Calculated properties

## HgZn3S3Te [R3m], -1.6% biaxial strain in the (0001) plane
PET-MAD-S 1.6 (machine-learned potential) results
volume: 23 Å^3/atom

## Nb7Ni [R-3m], -0.5% uniaxial strain along [11-20]
PET-OMat-S (machine-learned potential) results
E_strain: 0.094 meV/atom
uniaxial stress σ (positive in tension): -0.359 GPa

## TiNi3 intermetallic [Pmmn, #59], at 10 GPa
MS-PBEl results
remark: doubtful: the average over energy may be far from the value at the Fermi level itself, and can even change the other way
DOS within ~0.2 eV of EF: 0.446 states/eV per atom

## Nb15Co intermetallic [Cmmm, #65]
HSEsol results
DOS within ~0.4 eV of EF: 0.960 states/eV per atom